At the ωB97M-V without VV10//ωB97X-D3(BJ) level, gaseous RhBr(CO)3 (name: bromotricarbonylrhodium) (remark: not checked against measurements) shows a mean static electronic polarizability of 15.1 Å³.
According to ωB97M-V without VV10//ωB97X-D3(BJ), gaseous RhH(CO) (name: carbonylhydridorhodium) (remark: not checked against measurements) has a mean static electronic polarizability of 7.46 Å³.
According to ωB97M-V without VV10//ωB97X-D3(BJ), gaseous ReCl3 (name: rhenium trichloride) (remark: not checked against measurements) has a mean static electronic polarizability of 12.4 Å³.
According to ωB97M-V without VV10//ωB97X-D3(BJ), gaseous Zr(NH2)(NMe2) (name: amido(dimethylamido)zirconium) (remark: not checked against measurements; a ground state's spin is unsure; spin-contaminated) has a mean static electronic polarizability of 19.7 Å³.
At the ωB97M-V without VV10//ωB97X-D3(BJ) level, gaseous CF3CH2I (name: 1,1,1-trifluoro-2-iodoethane) (remark: not checked against measurements) shows a mean static electronic polarizability of 9.20 Å³.
At the ωB97M-V without VV10//ωB97X-D3(BJ) level, gaseous WOF4(OMe2) (name: (dimethyl ether)tetrafluorooxotungsten) (remark: not checked against measurements) shows a mean static electronic polarizability of 11.2 Å³.
At the ωB97M-V without VV10//ωB97X-D3(BJ) level, gaseous MoCl4(OtBu) (name: (tert-butoxo)tetrachloromolybdenum) (remark: not checked against measurements) shows a mean static electronic polarizability of 23.7 Å³.
At the ωB97M-V without VV10//ωB97X-D3(BJ) level, gaseous ZrCl3(acac) (name: (acetylacetonato)trichlorozirconium) (remark: not checked against measurements) shows a mean static electronic polarizability of 23.0 Å³.
According to ωB97M-V without VV10//ωB97X-D3(BJ), gaseous Si(OMe) (name: methoxosilicon) (remark: not checked against measurements) has a mean static electronic polarizability of 8.43 Å³.
At the ωB97M-V without VV10//ωB97X-D3(BJ) level, gaseous AlMe(NEtMe) (name: (ethylmethylamido)(methyl)aluminium) (remark: not checked against measurements) shows a mean static electronic polarizability of 15.0 Å³.
According to ωB97M-V without VV10//ωB97X-D3(BJ), gaseous MoCp2Br2 (name: dibromobis(cyclopentadienyl)molybdenum) (remark: not checked against measurements) has a mean static electronic polarizability of 26.9 Å³.
At the ωB97M-V without VV10//ωB97X-D3(BJ) level, gaseous Hf(MeCp)2Me (name: methylbis(methylcyclopentadienyl)hafnium) (remark: not checked against measurements) shows a mean static electronic polarizability of 26.9 Å³.
At the ωB97M-V without VV10//ωB97X-D3(BJ) level, gaseous SiH3(OCH2CF3) (name: (2,2,2-trifluoroethoxy)silane) (remark: not checked against measurements) shows a mean static electronic polarizability of 8.67 Å³.
At the ωB97M-V without VV10//ωB97X-D3(BJ) level, gaseous AuCl(C2H4) (name: chloro(ethylene)gold) (remark: not checked against measurements) shows a mean static electronic polarizability of 10.7 Å³.
At the ωB97M-V without VV10//ωB97X-D3(BJ) level, gaseous Mg(SH)2 (name: bis(sulfanyl)magnesium) (remark: not checked against measurements) shows a mean static electronic polarizability of 10.7 Å³.
According to ωB97M-V without VV10//ωB97X-D3(BJ), gaseous Nb(NH2) (name: amidoniobium) (remark: not checked against measurements) has a mean static electronic polarizability of 15.0 Å³.
At the ωB97M-V without VV10//ωB97X-D3(BJ) level, gaseous TiCl(OMe)2 (name: chlorodimethoxotitanium) (remark: not checked against measurements) shows a mean static electronic polarizability of 13.0 Å³.
At the ωB97M-V without VV10//ωB97X-D3(BJ) level, gaseous Fe(C4H6)(CO)3 (name: (butadiene)tricarbonyliron) (remark: not checked against measurements) shows a mean static electronic polarizability of 17.4 Å³.
According to ωB97M-V without VV10//ωB97X-D3(BJ), gaseous ZnEt(NEtMe) (name: ethyl(ethylmethylamido)zinc) (remark: not checked against measurements) has a mean static electronic polarizability of 14.9 Å³.
According to ωB97M-V without VV10//ωB97X-D3(BJ), gaseous RuCpEt(CO)2 (name: dicarbonyl(cyclopentadienyl)(ethyl)ruthenium) (remark: not checked against measurements) has a mean static electronic polarizability of 20.8 Å³.
According to ωB97M-V without VV10//ωB97X-D3(BJ), gaseous TiF(OH)2 (name: fluorodihydroxotitanium) (remark: not checked against measurements) has a mean static electronic polarizability of 6.35 Å³.
According to ωB97M-V without VV10//ωB97X-D3(BJ), gaseous Hf(EtCp)(NMe2)3 (name: tris(dimethylamido)(ethylcyclopentadienyl)hafnium) (remark: not checked against measurements) has a mean static electronic polarizability of 32.7 Å³.
At the ωB97M-V without VV10//ωB97X-D3(BJ) level, gaseous SiOF(OH) (name: fluoro(hydroxo)oxosilicon) (remark: not checked against measurements) shows a mean static electronic polarizability of 4.53 Å³.
At the ωB97M-V without VV10//ωB97X-D3(BJ) level, gaseous RuOCl2 (name: dichlorooxoruthenium) (remark: not checked against measurements; a ground state's spin is unsure) shows a mean static electronic polarizability of 10.4 Å³.